Simulation summary

Calculations on electrons in Ge7Si25 [P1] with r2SCAN+SOC (remark: The undoped crystal's own electrons and holes change the coefficient by 10 μV/K or more up to 10¹⁸ per cm³ at 600 K and up to 10¹⁹ at 900 K, and the second set's often at heavier doping and lower temperature too. Those values hang on the gap, and on giving electrons and holes the same relaxation time. r2SCAN usually makes a gap too narrow. HSE06 gives these bands a gap of 1.03 eV) yield a thermopower at 300 K for a doping level of 1e+18 cm⁻³ of -518 μV K⁻¹, a thermopower at 300 K for a doping level of 1e+19 cm⁻³ of -320 μV K⁻¹, a thermopower at 300 K for a doping level of 1e+20 cm⁻³ of -134 μV K⁻¹ and a thermopower at 300 K for a doping level of 1e+21 cm⁻³ of -32 μV K⁻¹.

Calculations on Ta2Ge [I4/mcm] with r2SCAN yield an intraband plasma frequency Ωp of 3.8 eV, an rms Fermi velocity of 0.40 ×10⁶ m/s, an ω_log of 12 meV, a root-mean-square phonon energy ħω_2 weighted by electron–phonon coupling of 15 meV, a product λ⟨ω²⟩ of electron-phonon coupling strength and mean-square phonon energy of 150 meV² and a phonon energy at which the cumulative electron-phonon coupling λ(ω) reaches half its total of 12 meV.

Calculations on ZnSr2PN [P21/m] (at a temperature of 300 K) with r2SCAN yield an a-axis phonon thermal conductivity κph of 3.7 W/(m K), a b-axis lattice thermal conductivity of 5.9 W/(m K) and a lattice thermal conductivity κl in the c direction of 3.3 W/(m K).

With r2SCAN, we obtain for LaCuSn [P63/mmc] a temperature coefficient of resistivity at 300 K of 0.35 % per K, a volume resistivity at 77 K of 6.5 uOhm cm, a current-weighted carrier mean free path ℓ (300 K) of 22 nm, a τ_Drude (300 K) of 36 fs, a carrier thermal conductivity at 300 K according to the Wiedemann–Franz law of 22 W/(m K) and an intraband plasma frequency Ωp of 2.0 eV.

Calculations on MnNa6O4 [P63mc] (at a temperature of 300 K) with r2SCAN+U yield a single-grain lattice thermal conductivity κl (a axis, 100 nm grain) of 1.6 W/(m K), a b-axis κph within one 100 nm crystallite of 1.6 W/(m K) and a lattice thermal conductivity along the c axis within a single 100 nm grain of 1.8 W/(m K).

With r2SCAN+SOC, we obtain for conduction electrons in SnBiAgS3 [P21/m] (remark: The undoped crystal's own electrons and holes change the coefficient by 10 μV/K or more up to 10¹⁸ per cm³ at 900 K, and the second set's often at heavier doping and lower temperature too. Those values hang on the gap, and on giving electrons and holes the same relaxation time. r2SCAN usually makes a gap too narrow. HSE06 gives these bands a gap of 1.23 eV) a max. power factor/τ (Seebeck magnitude ≥ 100 μV/K, T = 300 K) of 14 ×10¹⁰ W/(m K² s).

Calculations on CuKTe [P63/mmc] with HSE06 yield a high-frequency relative permittivity of 5.71, a refraction index of 2.39, a birefringence magnitude of 0.612, a below-bandgap Fresnel reflectance of 0.168 and an electronic contribution to the polarizability of 12.2 Å³ per formula unit.

With HSE06+SOC, we obtain for hole transport in high-pressure delta-V2O5 a peak relaxation-time-normalized power factor at 300 K of 8.6 ×10¹⁰ W/(m K² s), a peak relaxation-time-normalized power factor at 600 K of 25 ×10¹⁰ W/(m K² s) and a peak relaxation-time-normalized power factor at 900 K of 42 ×10¹⁰ W/(m K² s).

With r2SCAN+U, we obtain for FeInAs2O8 [I-4m2] (at a temperature of 600 K) a size of cubic forces relative to harmonic forces in per cent for classical thermal motion of 20, a four-phonon scattering as a percentage of all scattering of heat-carrying phonons of 18 and a percentage contribution of tunneling to thermal conductivity of 38.

With HSE06+SOC, we obtain for conduction electrons in BiMgK [P4/nmm] a thermopower at 300 K for a doping level of 1e+18 cm⁻³ of -166 μV K⁻¹ and a thermopower at 300 K for a doping level of 1e+19 cm⁻³ of -53 μV K⁻¹.

Calculations on hole transport in Li2KAs [Pmmn] with HSE06+SOC yield a thermopower at 300 K for a doping level of 1e+18 cm⁻³ of 516 μV K⁻¹, a thermopower at 300 K for a doping level of 1e+19 cm⁻³ of 320 μV K⁻¹, a thermopower at 300 K for a doping level of 1e+20 cm⁻³ of 140 μV K⁻¹ and a thermopower at 300 K for a doping level of 1e+21 cm⁻³ of 26 μV K⁻¹.

Calculations on MnBr2·2H2O [C2/m] with r2SCAN+U+rVV10 and HSE06 (remark: has imaginary modes) yield a high-frequency relative permittivity of 2.97, an ionic part of the relative permittivity of 4.80, a refraction index of 1.72, a birefringence magnitude of 0.143, a below-bandgap Fresnel reflectance of 0.070 and an electronic contribution to the polarizability of 12.2 Å³ per formula unit.

Calculations on CaLaCoNbO6 [Pc] (at 300 K) with r2SCAN+U yield a single-grain lattice thermal conductivity κl (a axis, 100 nm grain) of 2.2 W/(m K), a b-axis κph within one 100 nm crystallite of 2.0 W/(m K) and a lattice thermal conductivity along the c axis within a single 100 nm grain of 2.2 W/(m K).

Calculations on Cr3AgO8 [C2/m] with r2SCAN+U yield a dNN(Cr–O) of 1.60 Å and a dNN(Ag–O) of 2.24 Å.

Calculations on Bi4Ge3O12 [I-43d] with r2SCAN (remark: signs depend on the cell's orientation) yield a piezoelectric stress constant (e14) of -0.03 C m⁻². Experiment gives it a piezoelectric coefficient e14 of 0.0376 C/m² (cubic, single crystal).

Calculations on In2Ag2TeSe3 [C2] with r2SCAN yield an average electronic dielectric constant of 8.80, an orientationally averaged static dielectric constant ε(0) of 11.7, a mean polar optical phonon energy of 23 meV and a mean phonon frequency of 15 meV.